Within HSE06, Ga4Al2O9 (C2/m) (carriers: electrons) is found to have a HSE06 electron effective mass along the heaviest direction of 0.55 m0, an assured DOS mass m$_{d}$* for electrons from HSE06 of 0.37 m0, a smallest HSE06 direct gap between the first and second conduction bands near the band edge of 0.79 eV and a minimum direct CB1–CB2 splitting near the CBM (HSE06, up to 5 eV) of 0.79 eV.